DFT results

Ni3ZnAl2 in P4/mmm, No. 123 | HSE (remark: doubtful: it includes the strain energy of another functional's geometry) | formation energy: -0.6 eV per atom